First-principles data

* W3Cu in Pm-3n, no. 223: PBEsol bulk elastic modulus 287 GPa
* Sn2CGe in R3m, no. 160: PET-OMAD-S (machine-learned potential) (remark: without LO-TO splitting) top zone-centre optical mode 566 cm^-1
* Ru4Al3Ga in Im-3m: PET-OMAD-S (machine-learned potential) shear sound speed (polycrystalline) 3.335 km s⁻¹, θD^el 469.1 K
* TaGaAl2 in I4/mmm, no. 139: SCAN density of states N(E) averaged over approximately EF ± 0.2 eV 0.120 states/eV per atom
* strontium metasilicate in Pm-3m, no. 221, external pressure of 5 GPa: r2SCAN frequency of the lowest Γ-point optical mode (negative values denote imaginary frequencies) 265.4 cm^-1, mean clamped-ion dielectric constant 3.655, directionally averaged long-wavelength refractive index 1.912, ne − no 0.000 [measured: SrSiO3 (monoclinic) at ambient pressure: refractive index = 1.599 (at 589 nm, smaller of two listed indices)]
* ordered Ga0.4Al0.6As0.6Sb0.4 in Imm2, no. 44, ε_biax = +3% in the (001) plane: r2SCAN energy relative to the unstrained structure 14.02 meV/atom, direction-averaged in-plane stress σip (positive for tension) 2.856 GPa
* La2AlSi2 in Immm: PET-MAD-S 1.6 (machine-learned potential) mean atomic volume 23 Å^3/atom
* NaLiS2 in P-6m2: TPSS mean atomic volume 20 Å^3/atom